Within r2SCAN meta-GGA, the (211) surface of Zr3P (P42/n, No. 86) is found to have a work function of 3.79 eV. CuZn2InSe4 (I-42m) (face: (0 0 1)) was studied in r2SCAN+rVV10, where its surface energy of the most stable (001) termination equals 0.64 J/m2.